r2SCAN+rVV10 predicts that Pd$_{3}$Te$_{4}$ (space group I4$_{1}$/amd) has a density of states N(E) averaged over approximately E$_{F}$ ± 0.4 eV of 0.526 states/eV per atom.
r²SCAN predicts that Cu$_{2}$GeSSe$_{2}$ (space group Cm) has a density of states N(E) averaged over approximately E$_{F}$ ± 0.4 eV of 0.221 states/eV per atom.
GGA-PBEsol predicts that Sn$_{16}$Ga$_{2}$Ag$_{9}$ (space group Cm) (well-separated dopants) has a density of states N(E) averaged over approximately E$_{F}$ ± 0.4 eV of 0.395 states/eV per atom.
GAM predicts that a Mn$_{\mathrm{Al}}$ center in L21 AlCo$_{2}$Ta (1/8 substitution) has a density of states N(E) averaged over approximately E$_{F}$ ± 0.4 eV of 0.373 states/eV per atom, a spin polarization around the Fermi energy of 38.94 %, a net spin magnetic moment per cell of 20 Bohr magnetons and a largest on-site spin moment of 3.616 Bohr magnetons.
r²SCAN gives Li$_{3}$Na$_{5}$ (space group Im$\bar{3}$m) a density of states N(E) averaged over approximately E$_{F}$ ± 0.4 eV of 0.434 states/eV per atom and a ΔH$_{mix}$ from the Im$\bar{3}$m end members Na and Li of 44.07 meV per atom.
optB88-vdW predicts that RuNi3SiGe (space group Pm) has a density of states N(E) averaged over approximately E$_{F}$ ± 0.4 eV of 0.640 states/eV per atom.
GGA-PBEsol gives a neutral Cu$_{\mathrm{Ga}}$ center (3-fold site) in Ga$_{3}$Cu$_{2}$Zr$_{2}$ (space group P2$_{1}$/m) (supercell of 28 atoms) a density of states N(E) averaged over approximately E$_{F}$ ± 0.4 eV of 0.500 states/eV per atom.
rMS-RPBEl predicts that Zn$_{2}$CuRu (space group P4/mmm) has a density of states N(E) averaged over approximately E$_{F}$ ± 0.4 eV of 0.387 states/eV per atom.
r²SCAN gives a neutral Au$_{\mathrm{Zn}}$ center (site 1 of 3) in Al$_{3}$Zn$_{4}$AuLa$_{2}$ (space group P$\bar{4}$m2) (supercell of 30 atoms) a density of states N(E) averaged over approximately E$_{F}$ ± 0.4 eV of 0.487 states/eV per atom.
r²SCAN predicts that a neutral V$_{\mathrm{Ga}}$ center (8-fold site) in Al$_{4}$Ga$_{3}$Ba (space group P4/mmm) (supercell of 32 atoms) (remark: doubtful) has a density of states N(E) averaged over approximately E$_{F}$ ± 0.4 eV of 0.233 states/eV per atom.
HSE gives a neutral Ir vacancy (4-fold site) in Cr2Ir3B5 (space group Imm2) (50-atom cell) a density of states N(E) averaged over approximately E$_{F}$ ± 0.4 eV of 0.361 states/eV per atom.
HISS gives a neutral Se$_{\mathrm{Mo}}$ center (next to 6 Se) in Mo$_{2}$Ta$_{2}$Se$_{7}$Te (space group Pm) (supercell of 24 atoms) a density of states N(E) averaged over approximately E$_{F}$ ± 0.4 eV of 0.281 states/eV per atom.
GGA-PBEsol predicts that a neutral V$_{\mathrm{Cs}}$ center in IrCs$_{2}$F$_{6}$ (space group Fm$\bar{3}$m) (supercell of 36 atoms) has a density of states N(E) averaged over approximately E$_{F}$ ± 0.4 eV of 0.554 states/eV per atom, a spin polarization around the Fermi energy of -73.11 %, a net spin magnetic moment per cell of 5 Bohr magnetons and a largest on-site spin moment of 0.670 Bohr magnetons.
GGA-PBEsol gives a neutral V$_{\mathrm{Ag}}$ center (site 2 of 2) in SnAg$_{3}$ (space group I4/mmm) (supercell of 32 atoms) (remark: doubtful) a density of states N(E) averaged over approximately E$_{F}$ ± 0.4 eV of 0.275 states/eV per atom.
HSE06+D3(BJ) predicts that Sn substituting for In in Bi2Te3-type In2Te3 (space group R-3m) (1 in 14) has a density of states N(E) averaged over approximately E$_{F}$ ± 0.4 eV of 0.205 states/eV per atom.
GGA-PBEsol predicts that a neutral Ge vacancy (site 2 of 2) in La8Ge5As (space group I-4) (28-atom cell) has a density of states N(E) averaged over approximately E$_{F}$ ± 0.4 eV of 0.820 states/eV per atom.